{"formula": "Fe1 P4", "sg": "C2/c, no. 15", "case": "recoil-free γ-ray resonance absorption by iron-57", "xc": "DFT-r2SCAN", "isomer shift against α-iron (Fe) [mm/s]": 0.09, "quadrupole splitting (Fe) [mm/s]": 0.43, "field gradient Vzz (Fe) [×10²¹ V/m²]": 2.61, "field gradient's asymmetry (Fe)": 0.01}
{"formula": "Fe1 S1 Sb1", "sg": "P2_1/c, no. 14", "case": "recoil-free γ-ray resonance absorption by iron-57", "xc": "DFT-r2SCAN", "isomer shift against α-iron (Fe) [mm/s]": 0.32, "quadrupole splitting (Fe) [mm/s]": -0.85, "field gradient Vzz (Fe) [×10²¹ V/m²]": -5.04, "field gradient's asymmetry (Fe)": 0.21}
{"formula": "C6H12FeN8O8", "sg": "P-1", "case": "57Fe Mössbauer spectrum", "xc": "r²SCAN+rVV10", "isomer shift against α-iron (Fe) [mm/s]": 0.38, "quadrupole splitting (Fe) [mm/s]": 0.84, "field gradient Vzz (Fe) [×10²¹ V/m²]": 4.96, "field gradient's asymmetry (Fe)": 0.29}
{"formula": "C12H11FeNO5S", "sg": "P-1, no. 2", "case": "recoil-free γ-ray resonance absorption by iron-57", "xc": "r²SCAN+rVV10", "isomer shift against α-iron (Fe) [mm/s]": -0.14, "quadrupole splitting (Fe) [mm/s]": -0.55, "field gradient Vzz (Fe) [×10²¹ V/m²]": -3.05, "field gradient's asymmetry (Fe)": 0.69}
{"formula": "At3 Fe1 O9", "sg": "P6_3, no. 173", "case": "recoil-free γ-ray resonance absorption by iron-57", "xc": "DFT-r2SCAN", "isomer shift against α-iron (Fe) [mm/s]": 0.47, "quadrupole splitting (Fe) [mm/s]": 0.00, "field gradient Vzz (Fe) [×10²¹ V/m²]": 0.006, "field gradient's asymmetry (Fe)": 0.00, "spin moment in atomic sphere (Fe) [μB]": 3.89}
{"formula": "Fe1 Si3 Y1", "sg": "I4mm, no. 107", "case": "recoil-free γ-ray resonance absorption by iron-57", "xc": "DFT-r2SCAN", "isomer shift against α-iron (Fe) [mm/s]": -0.06, "quadrupole splitting (Fe) [mm/s]": -0.13, "field gradient Vzz (Fe) [×10²¹ V/m²]": -0.81, "field gradient's asymmetry (Fe)": 0.00}
{"formula": "C6 Fe1 N6 Sn2", "sg": "P-3, no. 147", "case": "recoil-free γ-ray resonance absorption by iron-57", "xc": "r²SCAN+rVV10", "isomer shift against α-iron (Fe) [mm/s]": -0.24, "quadrupole splitting (Fe) [mm/s]": -0.13, "field gradient Vzz (Fe) [×10²¹ V/m²]": -0.78, "field gradient's asymmetry (Fe)": 0.00}
{"formula": "Fe2ScOsO8", "sg": "Cmmm", "case": "57Fe Mössbauer spectrum", "xc": "DFT-r2SCAN", "isomer shift against α-iron (Fe) [mm/s]": 0.45, "quadrupole splitting (Fe) [mm/s]": 0.31, "field gradient Vzz (Fe) [×10²¹ V/m²]": 1.85, "field gradient's asymmetry (Fe)": 0.06, "spin moment in atomic sphere (Fe) [μB]": 3.71}
{"formula": "Fe1 I5 Li1 Na1", "sg": "C2/c, no. 15", "case": "recoil-free γ-ray resonance absorption by iron-57", "xc": "r²SCAN+rVV10", "isomer shift against α-iron (Fe) [mm/s]": 0.33, "quadrupole splitting (Fe) [mm/s]": -0.08, "field gradient Vzz (Fe) [×10²¹ V/m²]": -0.51, "field gradient's asymmetry (Fe)": 0.04, "spin moment in atomic sphere (Fe) [μB]": 3.70}
{"formula": "C2 Fe1 N2 Sr2", "sg": "Ibam, no. 72", "case": "recoil-free γ-ray resonance absorption by iron-57", "xc": "DFT-r2SCAN", "isomer shift against α-iron (Fe) [mm/s]": -0.04, "quadrupole splitting (Fe) [mm/s]": -1.39, "field gradient Vzz (Fe) [×10²¹ V/m²]": -8.35, "field gradient's asymmetry (Fe)": 0.10}
{"formula": "NaLi3FeH6", "sg": "R-3m", "case": "57Fe Mössbauer spectrum", "xc": "DFT-r2SCAN", "isomer shift against α-iron (Fe) [mm/s]": 0.09, "quadrupole splitting (Fe) [mm/s]": -0.06, "field gradient Vzz (Fe) [×10²¹ V/m²]": -0.36, "field gradient's asymmetry (Fe)": 0.00}
{"formula": "orthorhombic FeSe2", "case": "recoil-free γ-ray resonance absorption by iron-57", "xc": "DFT-r2SCAN", "isomer shift against α-iron (Fe) [mm/s]": 0.38, "quadrupole splitting (Fe) [mm/s]": -0.49, "field gradient Vzz (Fe) [×10²¹ V/m²]": -2.68, "field gradient's asymmetry (Fe)": 0.84}
{"formula": "YFeCoB2", "sg": "I-4m2", "case": "57Fe Mössbauer spectrum", "xc": "DFT-r2SCAN", "isomer shift against α-iron (Fe) [mm/s]": -0.20, "quadrupole splitting (Fe) [mm/s]": 0.85, "field gradient Vzz (Fe) [×10²¹ V/m²]": 5.12, "field gradient's asymmetry (Fe)": 0.00}
{"formula": "C19H11F3FeO4", "sg": "P-1, no. 2", "case": "recoil-free γ-ray resonance absorption by iron-57", "xc": "r²SCAN+rVV10", "isomer shift against α-iron (Fe) [mm/s]": -0.12, "quadrupole splitting (Fe) [mm/s]": 1.89, "field gradient Vzz (Fe) [×10²¹ V/m²]": 10.4, "field gradient's asymmetry (Fe)": 0.77}
{"formula": "C9H11BBrF4FeO2Sb", "sg": "P-1, no. 2", "case": "recoil-free γ-ray resonance absorption by iron-57", "xc": "r²SCAN+rVV10", "isomer shift against α-iron (Fe) [mm/s]": -0.04, "quadrupole splitting (Fe) [mm/s]": 1.56, "field gradient Vzz (Fe) [×10²¹ V/m²]": 9.26, "field gradient's asymmetry (Fe)": 0.28}
{"formula": "FeGeP6", "sg": "C2/m", "case": "57Fe Mössbauer spectrum", "xc": "DFT-r2SCAN", "isomer shift against α-iron (Fe) [mm/s]": 0.10, "quadrupole splitting (Fe) [mm/s]": -0.38, "field gradient Vzz (Fe) [×10²¹ V/m²]": -2.01, "field gradient's asymmetry (Fe)": 0.91}